Task: estimate the HSE06 result for the Mg(Si)–V(O) pair in alpha-quartz silicon(IV) oxide (charge +1, spin 1/2, about C1 symmetry, nucleus: O with 2 Si at 1.60 to 1.63 Å, 2.51 Å from the atom with the most spin) (remark: HSE06, which gave the structure, may spread the hole too far).
Answer: net p spin on the atom (in its PAW sphere) 0.053 electrons

Q: What does HSE06 give for a Ru(i) center in monoclinic hafnium(IV) oxide in P2_1/c, monoclinic (charge +2, spin 1, about Ci symmetry, nucleus: O with 1 Ru at 2.00 Å and 3 Hf at 2.18 to 2.21 Å, 2.0 Å from the atom with the most spin, mean of 2 alike) (remark: the ground state is unsure)?
A: The net p spin on the atom (in its PAW sphere) is 0.036 electrons.